| formula | system | method | remark | result |
|---|---|---|---|---|
| bond cleavage in adsorbed CH2 yielding CH* + H* on the Mo/Si termination of tetragonal MoSi2(110) | - | rev-vdW-DF2 | - | dTS(C-H), breaking bond 1.58 angstrom; absolute value of the transition-state imaginary frequency, frozen slab 875 cm⁻¹; net adsorbate charge at the transition state from Bader analysis -1.59 e; zero-point energy correction to the forward activation energy -0.09 eV |
| the reaction cyclo[C(CH2CH3)(O)CCCHCH]* + O* → cyclo[C(CH2CH3)(O)CCCCH]* + OH* on Ru(10-15) | - | rev-vdW-DF2 | - | dTS(C-H), breaking bond 1.53 angstrom; hydrogen-oxygen distance in the activated complex (bond being formed) 1.25 angstrom; absolute value of the transition-state imaginary frequency, frozen slab 1763 cm⁻¹; net adsorbate charge at the transition state from Bader analysis -2.11 e; zero-point energy correction to the forward activation energy -0.19 eV |
| reaction Ir(acac)(CO)2* → Ir(CH3C(O)CC(CH3)O)(CO)2* + H* on Ir(111) precovered with 1.2 acac per nm² | 1.61 nm² cell, acac: acetylacetonate | rev-vdW-DF2 | - | dTS(C-H), breaking bond 1.46 angstrom; absolute value of the transition-state imaginary frequency, frozen slab 687 cm⁻¹; net adsorbate charge at the transition state from Bader analysis -0.34 e; zero-point energy correction to the forward activation energy -0.18 eV |
| the reaction cyclo[C(CC)CCH(O)CHCHCH]* → cyclo[C(CC)CCH(O)CCHCH]* + H* on Mo(111) | - | rev-vdW-DF2 | - | dTS(C-H), breaking bond 1.58 angstrom; absolute value of the transition-state imaginary frequency, frozen slab 1182 cm⁻¹; net adsorbate charge at the transition state from Bader analysis -3.26 e; zero-point energy correction to the forward activation energy -0.23 eV |
| reaction Rh(cod)(Cp)* → Rh(cyclo[CCHCHCHCH])(cod)* + H* on Rh(111) precovered with 5.1 H per nm² | 1.57 nm² cell, cod: 1,5-cyclooctadiene | rev-vdW-DF2 | the barrier may be too high, as the path starts above the reactants' lowest state | dTS(C-H), breaking bond 1.53 angstrom; absolute value of the transition-state imaginary frequency, frozen slab 713 cm⁻¹; net adsorbate charge at the transition state from Bader analysis 0.17 e; zero-point energy correction to the forward activation energy -0.18 eV |